{"compound": "methyl-functionalized amorphous SiO2 (model of SiOCH) with 2.8 Si-CH3/nm² and 1.4 OH/nm²", "system": "tetrakis(dimethylamido)molybdenum adsorbed, cell footprint 1.45 nm²", "method": "r²SCAN+rVV10", "remark": "not checked against measurements; one patch of a glass that a learned potential made; the slab may have a lower form", "molecular adsorption energy (negative if bound) [eV]": -0.93}
{"compound": "Cu(111) (clean surface)", "system": "AlCl3 adsorbed on a full inhibitor layer of butanethiol (bound by BuSH → C4H9S* + ½ H2; 6.1 per nm²), cell footprint 1.48 nm²", "method": "rev-vdW-DF2//r²SCAN+rVV10", "remark": "not checked against measurements", "molecular adsorption energy (negative if bound) [eV]": -0.38}
{"compound": "bare TiN(100)", "system": "tricarbonyl(2,3-dimethylbutadiene)ruthenium adsorbed on a full inhibitor layer of pyridine (bound by pyridine → C5H4N* + ½ H2; 4.5 per nm²), 1.78 nm² cell", "method": "rev-vdW-DF2//r²SCAN+rVV10", "remark": "not checked against measurements; its electronic state is in doubt", "molecular adsorption energy (negative if bound) [eV]": -0.44}
{"compound": "W(110) (clean surface)", "system": "MoCl5 adsorbed on a full inhibitor layer of pyridine (bound by pyridine → C5H4N* + ½ H2; 4.7 per nm²), cell footprint 1.48 nm²", "method": "optB88-vdW//r²SCAN+rVV10", "remark": "not checked against measurements; the adsorbed precursor is ionized, so this holds only at about one per cell", "molecular adsorption energy (negative if bound) [eV]": -2.05}
{"compound": "bare Ru(0001)", "system": "tetraisopropoxohafnium adsorbed on a full inhibitor layer of aniline (bound by aniline → C6H6N* + ½ H2; 1.9 per nm²), less one molecule per cell,, 1.57 nm² cell", "method": "r²SCAN+rVV10", "remark": "not checked against measurements", "molecular adsorption energy (negative if bound) [eV]": -2.79}
{"compound": "Si(100)-(2×1), with one H on each dimer atom", "system": "bis(ethylbenzene)molybdenum adsorbed, 1.18 nm² cell", "method": "HSE06-D3(BJ)//r²SCAN+rVV10", "remark": "not checked against measurements; a structure isn't fully relaxed; an electron probably moves on adsorption; crowded by its periodic images", "molecular adsorption energy (negative if bound) [eV]": -0.89}
{"compound": "wurtzite CoO(0001) with 5.7 bridging OH per nm² (a model of cobalt's native oxide)", "system": "MoO2Cl2 adsorbed, 1.40 nm² cell", "method": "optB88-vdW//r²SCAN+rVV10", "remark": "not checked against measurements; includes a rearrangement of the surface; this method nearly closes the oxide's gap", "molecular adsorption energy (negative if bound) [eV]": -2.84}
{"compound": "non-crystalline Al2O3 with 7.2 surface OH groups per square nanometer", "system": "bis(ethylcyclopentadienyl)ruthenium adsorbed on a full inhibitor layer of acetylacetone (enol) (bound by Hacac + OH* → C5H7O2* + H2O; 3.6 per nm²), less one molecule per cell,, cell footprint 1.11 nm²", "method": "optB88-vdW//r²SCAN+rVV10", "remark": "not checked against measurements; one patch of a glass that a learned potential made; the slab has a lower form", "molecular adsorption energy (negative if bound) [eV]": -0.95}
{"compound": "amorphous Si3N4 with 4.3 NH2 and 4.3 NH per nm²", "system": "isopropanol adsorbed, 1.16 nm² cell", "method": "ωB97M-V//r²SCAN+rVV10", "remark": "not checked against measurements; one patch of a glass that a learned potential made; the slab has a lower form", "molecular adsorption energy (negative if bound) [eV]": -0.89}
{"compound": "Mo(110) (clean surface)", "system": "H2 adsorbed on a full inhibitor layer of methoxytrimethylsilane (bound by SiMe3(OMe) → SiC4H11O* + ½ H2; 2.6 per nm²), cell footprint 1.54 nm²", "method": "rev-vdW-DF2//r²SCAN+rVV10", "remark": "r2SCAN+rVV10 missed its lab check on layers' densities and losses; the adsorbed molecule has a nearly broken bond", "molecular adsorption energy (negative if bound) [eV]": -0.39}
{"compound": "a-Si2N2O surface with 1.7 NH2 nm⁻², 3.4 OH nm⁻² and 3.4 NH nm⁻²", "system": "tricarbonyl(trimethylenemethane)ruthenium adsorbed on a full inhibitor layer of (dimethylamino)trimethylsilane (bound by SiMe3(NMe2) + H* → SiC3H9* + C2H7N; 2.5 per nm²), cell footprint 1.18 nm²", "method": "ωB97M-V//r²SCAN+rVV10", "remark": "not checked against measurements; one patch of a glass that a learned potential made; the slab has a lower form", "molecular adsorption energy (negative if bound) [eV]": -0.56}
{"compound": "non-crystalline Ta2O5 with 4.7 surface OH groups per square nanometer", "system": "tetrakis(dimethylamido)hafnium adsorbed on a full inhibitor layer of acetic acid (bound by AcOH + OH* → C2H3O2* + H2O; 3.9 per nm²), cell footprint 1.27 nm²", "method": "optB88-vdW//r²SCAN+rVV10", "remark": "not checked against measurements; one patch of a glass that a learned potential made; the slab has a lower form", "molecular adsorption energy (negative if bound) [eV]": -1.41}
{"compound": "a-WO3 surface (4.1 OH nm⁻²) representing the native oxide of tungsten", "system": "(cyclopentadienyl)trimethoxohafnium adsorbed, cell footprint 1.46 nm²", "method": "r²SCAN+rVV10", "remark": "not checked against measurements; a structure isn't fully relaxed; one patch of a glass that a learned potential made; the adsorbed molecule has a nearly broken bond", "molecular adsorption energy (negative if bound) [eV]": -2.02}
{"compound": "disordered RuO2 layer on Ru(0001), with 3.8 OH per nm² (a model of ruthenium's native oxide)", "system": "tetrakis(dimethylamido)hafnium adsorbed on a full inhibitor layer of aniline (bound by aniline + OH* → C6H6N* + H2O; 3.8 per nm²), less one molecule per cell,, 1.57 nm² cell", "method": "optB88-vdW//r²SCAN+rVV10", "remark": "not checked against measurements; its electronic state is in doubt; one patch of a glass that a learned potential made", "molecular adsorption energy (negative if bound) [eV]": -1.28}
{"compound": "non-crystalline HfO2 with 6.7 surface OH groups per square nanometer", "system": "bis(ethylcyclopentadienyl)ruthenium adsorbed on a full inhibitor layer of aniline (bound by aniline + OH* → C6H6N* + H2O; 4.2 per nm²), less one molecule per cell,, cell footprint 1.19 nm²", "method": "optB88-vdW//r²SCAN+rVV10", "remark": "not checked against measurements; one patch of a glass that a learned potential made", "molecular adsorption energy (negative if bound) [eV]": -0.99}
{"compound": "hydroxylated m-ZrO2(-111) surface (4.5 bridging OH/nm²)", "system": "HfCl4 adsorbed on a full inhibitor layer of butanal (bound by butanal + H* → C4H9O*; 3.0 per nm²), cell footprint 1.33 nm²", "method": "HSE06-D3(BJ)//r²SCAN+rVV10", "remark": "not checked against measurements", "molecular adsorption energy (negative if bound) [eV]": -1.74}
{"compound": "AlN(0001), with NH2 on three in four of the top Al atoms and NH3 on the rest", "system": "tricarbonyl(cycloheptatriene)molybdenum adsorbed, 1.00 nm² cell", "method": "ωB97M-V//r²SCAN+rVV10", "remark": "not checked against measurements; the polar slab has an unscreened field", "molecular adsorption energy (negative if bound) [eV]": -0.76}
{"compound": "bare C54 TiSi2(001) surface", "system": "MoCl5 adsorbed on a full inhibitor layer of trimethoxy(propyl)silane (bound by Si(nPr)(OMe)3 → SiC5H13O2* + CH3O*; 1.3 per nm²), less one molecule per cell,, cell footprint 1.57 nm²", "method": "optB88-vdW//r²SCAN+rVV10", "remark": "not checked against measurements; the slab has a lower form", "molecular adsorption energy (negative if bound) [eV]": -7.58}
{"compound": "amorphous MoO3 with 4.1 × 10¹⁴ OH/cm² (model of Mo native oxide)", "system": "tetrakis(dimethylamido)hafnium adsorbed on a full inhibitor layer of ethanol (bound by EtOH + OH* → C2H5O* + H2O; 3.4 per nm²), cell footprint 1.46 nm²", "method": "r²SCAN+rVV10", "remark": "not checked against measurements; includes a rearrangement of the surface; one patch of a glass that a learned potential made", "molecular adsorption energy (negative if bound) [eV]": -1.88}
{"compound": "Pt(111) (clean surface)", "system": "dimethylbis(methylcyclopentadienyl)hafnium adsorbed, cell footprint 1.07 nm²", "method": "rev-vdW-DF2//r²SCAN+rVV10", "remark": "this method missed its lab check on desorption; a lower, reacted state exists; its electronic state is in doubt", "molecular adsorption energy (negative if bound) [eV]": -1.78}